DFT results

[r²SCAN+rVV10] clean W(110) surface, C atom (in CH3; bonded to 3 H, and to 3 W of the surface) of reacted AlMe2(OiPr) (split into C4H10AlO (on W) and CH3 (on W)), areal coverage of 0.88 per square nanometer (remark: other products may be lower): distance from C to its nearest bonded H neighbour = 1.11 Å, longest C–H bond = 1.12 Å, shortest C–W bond length to the surface = 2.25 Å, largest C(adsorbate)–W(surface) bond distance = 2.46 Å, vertical distance above the highest heavy atom of the adsorbate-free surface = 1.8 Å
[r2SCAN] O interstitial near the amorphous Al2O3/amorphous InGaZnO4 interface, 5.3 Å into the amorphous InGaZnO4 from interface 2, bonded to 1 Ga + 1 O + 1 Zn at charge +2, bonded to 1 Ga + 2 In at charge -2, Fermi level at the VBM of amorphous InGaZnO4, against O2 molecules (remark: one site in one model; not converged with the cell's size; its depth differs with its charge; not checked against measurements): defect formation energy E_f for q = -2 = 2.80 eV